Simulation summary

formula  case  functional  remark  result
crystalline HfN on amorphous Al2O3 with 7 O/nm² between them  -  r2SCAN with HSE06 band edges  a learned potential made the glass; doubtful  barrier height ΦBp 3.712 eV
Ta6S (10-1) (C2/c) deposited on HfSe3 (001) (P2_1/m)  -  r2SCAN+rVV10  this method failed a lab check: work of separation  work of separation 2.50 J m-2
O as an interstitial at the interface of NiGe(001) on Ge(001)  1.03×10¹⁴ per cm²  HSE06  another sort of site lies lower; the Fermi level reaches a band edge; a coarse k-mesh; an idealized interface; the same calculation in r2SCAN failed its lab check  ΔSBH for electrons (doped − undoped) -0.05 eV
WO3 (001) (P4/nmm)/ZnGa2S4 (100) (I-4) heterostructure  -  r2SCAN+rVV10 with HSE06 band edges  -  valence band offset Ev(WO3) − Ev(ZnGa2S4) -0.90 eV; conduction band offset Ec(WO3) − Ec(ZnGa2S4) -2.80 eV